Computed values

CCSD(T)//ωB97X-D3(BJ) run on gas-phase reaction MoO2Br2 + SiF(OSiH3)3 → MoO2BrF + SiBr(OSiH3)3, second reactant: a molecular model of a fluoride; surface modeled: silica (remark: not checked against measurements) finished: ΔH_rxn at 298 K = 77.2 kJ mol⁻¹
r²SCAN-D4//PBE0-D3(BJ) run on gas-phase reaction GeCl3(NHiPr) → GeHCl3 + HN=CMe2 (remark: not checked against measurements) finished: enthalpy of reaction at 298 K = 100.7 kJ mol⁻¹
r²SCAN-D4//PBE0-D3(BJ) run on gas-phase reaction SiH3I → SiH2 + HI finished: enthalpy of reaction at 298 K = 321.2 kJ mol⁻¹
PBE0-D3(BJ)//ωB97X-D3(BJ) run on gas-phase ligand exchange SiH3N(CH3)2 + Al(N(CH3)2)3 → SiH2(N(CH3)2)2 + AlH(N(CH3)2)2 (remark: not checked against measurements) finished: ΔH_rxn at 298 K = 4.6 kJ mol⁻¹
r²SCAN-D4//ωB97X-D3(BJ) run on exchange reaction WF6(g) + BH3(g) → WHF5(g) + BH2F(g) (remark: not checked against measurements) finished: ΔH_rxn at 298 K = 34.9 kJ mol⁻¹
CCSD(T)//PBE0-D3(BJ) run on the gas-phase reaction WI6 + NH3 → WI5(NH2) + HI (remark: not checked against measurements) finished: enthalpy of reaction at 298 K = -6.0 kJ mol⁻¹
ωB97M(2)//PBE0-D3(BJ) run on the gas-phase reaction Ge(NMe2)4 + H2S → Ge(NMe2)3(SH) + HNMe2 (remark: not checked against measurements) finished: enthalpy of reaction at 298 K = -30.9 kJ mol⁻¹
ωB97M-V//ωB97X-D3(BJ) run on the gas-phase ligand exchange TiI4 + Al(CH3)2Cl → TiClI3 + Al(CH3)2I (remark: not checked against measurements) finished: ΔH_rxn at 298 K = 0.6 kJ mol⁻¹, Gibbs free energy of the products relative to the reactants at 100 °C and 1 bar = -6.1 kJ mol⁻¹, Gibbs free energy of the products relative to the reactants at 200 °C and 1 bar = -8.2 kJ mol⁻¹, Gibbs free energy of the products relative to the reactants at 300 °C and 1 bar = -10.4 kJ mol⁻¹, Gibbs free energy of the products relative to the reactants at 400 °C and 1 bar = -12.5 kJ mol⁻¹